DFT results

Formula	Theory	Remark	Mo-O distance in the transition state (breaking bond) [Å]	Magnitude of the transition state's imaginary frequency (rigid slab) [cm-1]	Net Bader charge on the adsorbate in the transition state [e]	Zero-point correction to the forward barrier [eV]
the reaction MoO2Cl2* → MoOCl2* + O* on Mo(321)	rev-vdW-DF2	it probably has a faster way to split	2.46	127	-2.50	-0.02